Calculated properties

formula	space group	system	functional	remark	result
amorphous In-Ga mixed oxide with a molar In-to-Ga ratio of 2:1	-	O atom (of a hydroxyl; neighbours Ga at 1.91 Å (which has 4 O), Ga at 1.95 Å (5 O); H at 1.016 Å; 1.02 Å from the defect) at interstitial H (charge +1; as a hydroxyl; nearest metals Ga at 2.3 Å, Ga at 2.5 Å, In at 2.7 Å, In at 3.1 Å and In at 3.3 Å), 1 eV smearing, energy calibration from the experimental ZnO peak position	r²SCAN with a full core hole	such values missed their lab check; a learned potential made the glass; includes a lasting rearrangement of the glass	O K-edge onset energy (σ = 0.25 Mb) 533.68 eV; O K-edge XAS centroid (528–548 eV) 540.02 eV; O K-edge XANES peak energy (peak 1 of 3) 535.2 eV; energy of the 2nd of 3 peaks in the O K-edge XANES 536.5 eV; O K-edge XANES peak position (peak 3 of 3) 539.4 eV
Ru(0001) (clean)	-	band of the C-C stretch of CH3 bonded to C (mixed with the rock of CH3 bonded to C; symmetric N-C stretch of CH bonded to two C and N; the 2nd highest in wavenumber of 4 such; one mode per cell) at the reacting site after the step SiH3(NiPr2) → SiH3* + NiPr2*, lateral cell size 1.0 nm²	rev-vdW-DF2	the product may have lower forms	mean internuclear distance r of the bonds taking part in the stretch 1.532 Å
the aqueous cleavage of the Ge-Si bond of Ge(OH)F2-SiH3 (a cluster model of SiGe) by water	-	3 further explicit waters, in pure water, associative path	ωB97M-V/SMD//B3LYP-D4	this method missed its lab check; ωB97M-V's barriers for Ge and SiGe are far above those from measured etch rates	free energy of activation ΔG_act (25 °C, max. rise from reactants or any prior minimum) 194.6 kJ/mol; log10 of the per-bond transition state theory rate in s⁻¹ at 25 °C in pure H2O -21.3
β-gallium sesquioxide	-	Cr_Ga, defect charge +3, Ga site with CN = 4, host d(Ga–O) = 1.84–1.87 Å	r2SCAN meta-GGA	such values missed their lab check, which had only other elements	initial-state EB(defective) − EB(pristine) for Ga 2p, averaged over 2 atoms 3.1 Å from the defect center 1.45 eV; Ga 2p XPS binding energy shift from the pristine host (initial-state approximation, one atom 3.4 Å away from the defect center) 1.05 eV; initial-state EB(defective) − EB(pristine) for Ga 2p, averaged over 2 atoms 3.5 Å from the defect center 1.24 eV; Ga 2p XPS binding energy shift from the pristine host (initial-state approximation, one atom 3.6 Å away from the defect center) 1.13 eV
(0001)-oriented hexagonal La₂O₃ with a hydroxylated surface carrying 10.0 OH sites per nm²	-	N atom (in C4H13N2OTi; bonded to 2 C and Ti; one of 2 alike) of the adsorbed product of the step O-Ti(NMe2)3* + H2O → O-Ti(NMe2)2(OH)* + HNMe2 (earlier: Ti(NMe2)4 binds at O-H and loses NMe2 as HNMe2), coverage 0.83 × 10¹⁴ cm⁻²	HSE06 ΔSCF on r²SCAN+rVV10 geometries	its lab check passed, but had no case like this; one of several forms of this termination; the surface is metastable, as it has a lower form; the product may have lower forms; a little less sure, as it converged slowly	binding energy Eb of the nitrogen 1s level with respect to the vacuum level of the surface without adsorbates (calibrated to one measured line) 401.31 eV
amorphous HfO2 with 6.7 F per nm²	-	ligand transfer F* + GeCl4 → Cl* + GeFCl3, which hands Cl to a top Hf atom (originally bonded to 5 F and 1 O), 1.19 nm² cell	r²SCAN+rVV10	one patch of a glass that a learned potential made; the surface is metastable, as it has a lower form	difference in zero-point energy between the transition state and the adsorbed state (TS minus adsorbed) 0.00 eV; ZPE correction to ETS (referenced to separated reactants) 0.02 eV; zero-point energy correction to the pre-reaction adsorption energy 0.02 eV; ΔZPE of reaction (separated reactants → separated products) 0.00 eV
SiO2 on the polar faces of GaN	-	N atom (bonded to 1 O at 1.49 Å and 2 Ga at 1.94 to 1.95 Å; bonded to the added O; 1.0 Å into the GaN from the interface at the Ga face (0001) of GaN) at a Ga dangling bond (backed by three N) with added O (charge +1; 0.3 Å into the GaN from the interface at the Ga face (0001) of GaN) in a stack	r²SCAN ΔSCF on HSE06 geometries	atoms' shifts narrowly missed their lab check; one small model of the interface	change in the same atom's N 1s binding energy on introducing the defect 1.92 eV
gas-phase oxidative addition Ru(chd)(CO)2 + H2S → RuH(chd)(SH)(CO)2	-	chd: 1,3-cyclohexadiene	transition-state theory with Eckart tunneling on PBE0-D3(BJ)//ωB97X-D3(BJ)	the same calculation in ωB97M-V missed its lab check on rates; overstated, as the saddle lies below the reactants; may be far slower at low pressure	log10 of the high-pressure-limit rate constant (cm³ molecule⁻¹ s⁻¹) at 100 °C -10.1; log10 of the high-pressure-limit rate constant (cm³ molecule⁻¹ s⁻¹) at 200 °C -10.8; log10 of the high-pressure-limit rate constant (cm³ molecule⁻¹ s⁻¹) at 300 °C -11.3; log10 of the high-pressure-limit rate constant (cm³ molecule⁻¹ s⁻¹) at 400 °C -11.7
MnCl₂(101̄4) surface	-	reaction Mn* + 2 Cl* + 2 H2(g) → Mn vacancy + MnH2(g) + 2 HCl(g) at a top Mn atom (originally bonded to 5 Cl), lateral cell area of 1.58 nm²	HSE06-D3(BJ)//r²SCAN+rVV10	r2SCAN+rVV10 missed its lab check on which materials etch	overall reaction energy per atom removed 6.48 eV
interstitial O atom in the vicinity of the a-Al₂O₃/a-InGaZnO₄ interface	-	0.5 Å into the amorphous InGaZnO4 from interface 2, bonded to 1 O + 1 Zn at charge +2, bonded to 1 Al + 2 In + 1 Zn at charge -2, Fermi level at the VBM of amorphous InGaZnO4, against O2 molecules	HISS	one site in one model; not checked against measurements	ΔHf (q = +1) -1.31 eV; ΔHf (q = 0) 0.87 eV
transfer of one chlorine atom from SiHCl₃* to the surface, leaving SiHCl₂*, on Co/Si-terminated CoSi(100) at an initial coverage of 20.5 Co* per nm²	-	simulation cell of 1.17 nm² in the surface plane	harmonic transition-state theory on optB88-vdW//rev-vdW-DF2	the same calculation in rev-vdW-DF2 missed its lab check on clean surfaces' barriers; further bonds break past the saddle	common logarithm of the reaction probability per molecule striking the surface from the gas at 300 °C -0.2
bare buckled-dimer Si(100), p(2×2) cell, following iodine adsorption to 10.2 × 10¹⁴ cm⁻²	-	lateral cell area of 1.18 nm²	r²SCAN+rVV10	a rebuilt layer, which a real surface needn't reach; from a provisional projection	average I–Si ICOHP of added I bonded to 1 Si -5.26 eV; mean iodine–silicon bond order (ICOBI) for added iodine bound to 1 Si 0.92
gaseous RhH(OAc)2	-	name: bis(acetato)hydridorhodium	G0W0@ωB97X-D3(BJ)//ωB97X-D3(BJ)	not checked against measurements	ionization energy of occupied level 1, counted from the highest, degenerate levels grouped 9.4 eV; ionization energy of occupied level 2, counted from the highest, degenerate levels grouped 9.7 eV; ionization energy of occupied level 3, counted from the highest, degenerate levels grouped 10.9 eV; ionization energy of occupied level 4, counted from the highest, degenerate levels grouped 11.5 eV; ionization energy of occupied level 5, counted from the highest, degenerate levels grouped 12.0 eV; ionization energy of occupied level 6, counted from the highest, degenerate levels grouped 12.2 eV
SiHCl₃/GaN(101̄0) adsorption system with a bare substrate	-	coverage 1.01 per nm², reacted: split into SiHCl2 (on Ga and N) and Cl (on Ga), 1 Si-Cl bond opened	rev-vdW-DF2//r²SCAN+rVV10	not checked against measurements; other products may be lower	reaction energy for chemisorption from the gas, with reaction at the surface (negative = exothermic) -2.81 eV
hexagonal TiB₂ (titanium diboride)	P6/mmm	Sc diffusing by the vacancy mechanism, substitutional on the Ti site, paired with V_Ti	RPBE on r²SCAN geometries	the same calculation in r2SCAN missed its lab check; may not be converged with the cell's size	Ea for diffusion at constant cv 5.86 eV
gas-phase ligand exchange Ti(CH3)2Cp2 + Si2H6 → TiH(CH3)Cp2 + CH3SiH2SiH3	-	-	transition-state theory with Eckart tunneling on PW6B95-D3(BJ)//ωB97X-D3(BJ)	not checked against measurements	log10 of the high-pressure-limit rate constant (cm³ molecule⁻¹ s⁻¹) at 100 °C -30.5; log10 of the high-pressure-limit rate constant (cm³ molecule⁻¹ s⁻¹) at 200 °C -27.4; log10 of the high-pressure-limit rate constant (cm³ molecule⁻¹ s⁻¹) at 300 °C -25.3; log10 of the high-pressure-limit rate constant (cm³ molecule⁻¹ s⁻¹) at 400 °C -23.9
atomic H adsorbed on Al-terminated θ-CuAl2(001) precovered with 3.8 (Cp) per nm²	-	simulation cell of 1.83 nm² in the surface plane	optB88-vdW//rev-vdW-DF2	the same calculation in rev-vdW-DF2 missed its lab check on clean surfaces; the surface itself rearranges; the search may have missed a lower arrangement of the layer	formation energy w.r.t. H₂ gas -0.26 eV
solid C7H21B3ClN5 (SMILES CN(C)B1N(C)B(Cl)N(C)B(N(C)C)N1C)	-	molecular crystal in the P21/c structure, primitive cell of 4 formula units	r²SCAN+rVV10//rev-vdW-DF2	the same calculation in rev-vdW-DF2 missed its lab check on differences between like compounds	vibrationless sublimation energy Δ_subE at 0 K 119.3 kJ/mol; estimated sublimation enthalpy ΔH_sub at 298 K (static ΔE_sub − 2RT) 114.4 kJ/mol
cubic ordered Mg₀.₂₅Zn₀.₇₅Se	P4̄3m	Cu_Zn, ordered phase of the alloy	HSE06 hybrid DFT	less sure for a partly filled d or f shell; the host's gap may be too narrow; this method missed its lab check	(0/-1) CTL above the VBM 0.87 eV; (0/-1) CTL below the CBM 1.76 eV
third TS in the aqueous-phase cleavage of the Si-N bond of SiF₃-N(SiH₃)₂ (a cluster model of silicon nitride) by F⁻ ion	-	1 further explicit water, etchant at 1 mol/L, associative path; at this point: H transfer	ωB97M-V/SMD//B3LYP-D4	-	Wiberg bond index (WBI) for the Si-N bond to the departing group 0.43; net atomic charge of the silicon centre from intrinsic atomic orbitals 1.97 e; leaving-nitrogen IAO charge -1.26 e
N₂ as a molecular interstitial in an amorphous oxide with cation composition In:Zn = 1:2	-	-	HSE06 (relaxed in HSE06)	a learned potential made the glass; not checked against measurements; a lower hop is often missed; one hop doesn't show how mobile it is	spread (1σ) over sites adjacent to voids in the lowest barrier for an elementary N₂ diffusion step at charge 0 0.74 eV
amorphous-phase TiO₂	-	one triplet O2 molecule, most stable site in a single supercell, center 2 Å from the nearest unperturbed host atom, shortest guest–host distance d(O–O) = 2.34 Å	rev-vdW-DF2 on r²SCAN+rVV10 geometries	not checked against measurements; a learned potential made the glass; the search can miss sites where the gas takes an electron or reacts	solution energy (relative to the free gas, negative if bound) 0.94 eV
aq. H₂SO₅ oxidation of GeH(SiH₃)₂-SiH₃ (Ge-Si bond, SiGe cluster model)	-	microsolvated by 3 additional waters, 1 M etchant with its components preassociated, oxidation in a single step	ωB97M-V/SMD//B3LYP-D4	this method missed its lab check	relative electronic energy of the pre-reactive complex (separated reactants set to zero) -19.4 kJ/mol; electronic energy of the product complex relative to the isolated reactants -472.9 kJ/mol
amorphous In-Ga-Zn-O (In:Ga:Zn = 10:1:1)	-	O atom (bonded to 3 In and 1 Zn at 2.01 to 2.34 Å), defect-free, melt-quenched sample 5	HSE06 on r²SCAN geometries	such values missed their lab check; a learned potential made the glass	¹⁷O quadrupole coupling constant (C_Q) 2.65 MHz